* rearranged fluorinated (-111)-oriented monoclinic ZrO2 surface with F, after adsorption of 3.0 × 10¹⁴ HF molecules/cm², removal of one surface atom as H2O(g), 1.33 nm² cell: rev-vdW-DF2//r2SCAN+rVV10 (remark: not checked against measurements; a rebuilt layer, which a real surface needn't reach; an upper bound) energy of removal at the most favourable site found, using surface ligands where any are needed 1.46 eV
* Si(100)-(2×1), with one H on each dimer atom, after replacing 6.8 H per nm² by F, removal of one surface atom as SiF(g), 1.18 nm² cell: HSE06//r2SCAN+rVV10 (remark: not checked against measurements; an upper bound) energy of removal at the most favourable site found, using surface ligands where any are needed 5.99 eV
* initially bare α-Al2O3(0001), after adsorbing 10.2 HF per nm², removal of one surface atom as H2O(g), 1.37 nm² cell: HSE06//r2SCAN+rVV10 (remark: not checked against measurements; a rebuilt layer, which a real surface needn't reach; an upper bound) energy of removal at the most favourable site found, using surface ligands where any are needed 0.94 eV
* HF-adsorbed GaN(10-10) (surface density 4.1 HF nm⁻², no preadsorbed species), removal of one surface atom as NH3(g), 0.99 nm² cell: RPBE//r2SCAN+rVV10 (remark: not checked against measurements; an upper bound) energy of removal at the most favourable site found, using surface ligands where any are needed 4.96 eV
* O-substituted monolayer MoS2 (0.7 S replaced per nm², 2 O per replaced S), removal of one surface atom as SO(g), 1.40 nm² cell: RPBE//r2SCAN+rVV10 (remark: not checked against measurements; an upper bound) energy of removal at the most favourable site found, using surface ligands where any are needed 2.67 eV
* clean Mo(110) surface after uptake of 10.7 F atoms/nm², removal of one surface atom as MoF4(g), 0.84 nm² cell: RPBE//r2SCAN+rVV10 (remark: not checked against measurements; an upper bound) energy of removal at the most favourable site found, using surface ligands where any are needed 4.23 eV
* clean Ni(100) surface after uptake of 12.5 S atoms/nm², removal of one surface atom as Ni(g), 0.96 nm² cell: rev-vdW-DF2//r2SCAN+rVV10 (remark: not checked against measurements; a rebuilt layer, which a real surface needn't reach; an upper bound; its electronic state is in doubt; this coverage is unstable against its neighbours, or a lower structure was missed) energy of removal at the most favourable site found, using surface ligands where any are needed 5.48 eV
* rearranged form of fluorinated rutile TiO2(110), with terminal F and bridging F, after adsorbing 7.0 HF per nm², removal of one surface atom as TiF4(g), 1.15 nm² cell: RPBE//r2SCAN+rVV10 (remark: not checked against measurements; a rebuilt layer, which a real surface needn't reach; an upper bound; sensitive to the slab's thickness) energy of removal at the most favourable site found, using surface ligands where any are needed 0.03 eV
* clean Cu(111) surface after uptake of 13.7 Cl atoms/nm², removal of one surface atom as CuCl2(g), 0.66 nm² cell: RPBE//r2SCAN+rVV10 (remark: not checked against measurements; a rebuilt layer, which a real surface needn't reach; an upper bound) energy of removal at the most favourable site found, using surface ligands where any are needed 0.99 eV
* initially bare amorphous HfO2 surface at an adsorbed HF coverage of 5.0 nm⁻², removal of one surface atom as H2O(g), 1.20 nm² cell: r2SCAN+rVV10 (remark: not checked against measurements; a rebuilt layer, which a real surface needn't reach; an upper bound; one patch of a glass that a learned potential made) energy of removal at the most favourable site found, using surface ligands where any are needed 1.67 eV
* HBr-modified wurtzite ZnO(10-10) (4.5 molecules/nm² adsorbed on the clean surface), removal of one surface atom as H2O(g), 1.34 nm² cell: RPBE//r2SCAN+rVV10 (remark: not checked against measurements; an upper bound) energy of removal at the most favourable site found, using surface ligands where any are needed 1.59 eV
* 4H-SiC(0001), with one H on each top Si atom, after replacing 9.2 H per nm² by F, removal of one surface atom as CF4(g), 0.98 nm² cell: HSE06//r2SCAN+rVV10 (remark: not checked against measurements; a rebuilt layer, which a real surface needn't reach; an upper bound; on the hexagonally stacked one of this polytype's two terraces) energy of removal at the most favourable site found, using surface ligands where any are needed 14.57 eV
* clean Ag(100) surface after uptake of 18.1 Br atoms/nm², removal of one surface atom as Ag(g), 1.33 nm² cell: RPBE//r2SCAN+rVV10 (remark: not checked against measurements; a rebuilt layer, which a real surface needn't reach; an upper bound) energy of removal at the most favourable site found, using surface ligands where any are needed 2.47 eV
* initially adsorbate-free β-Ga2O3(010) surface in a rearranged configuration, with O atoms replaced at an areal density of 10.2 nm⁻², each by 2 F, removal of one surface atom as GaF3(g), 1.37 nm² cell: RPBE//r2SCAN+rVV10 (remark: not checked against measurements; a rebuilt layer, which a real surface needn't reach; an upper bound) energy of removal at the most favourable site found, using surface ligands where any are needed 1.13 eV
* initially bare amorphous InGaZnO4, after adsorbing 3.4 H per nm², removal of one surface atom as H2O(g), 1.16 nm² cell: HSE06//r2SCAN+rVV10 (remark: not checked against measurements; a rebuilt layer, which a real surface needn't reach; an upper bound; one patch of a glass that a learned potential made) energy of removal at the most favourable site found, using surface ligands where any are needed 1.75 eV
* RuAl (110) surface, bare before adsorption, with 12.0 × 10¹⁴ S atoms/cm² adsorbed, removal of one surface atom as Ru(g), 1.00 nm² cell: rev-vdW-DF2//r2SCAN+rVV10 (remark: not checked against measurements; a rebuilt layer, which a real surface needn't reach; an upper bound; r2SCAN+rVV10's magnetism here may be an artefact) energy of removal at the most favourable site found, using surface ligands where any are needed 7.20 eV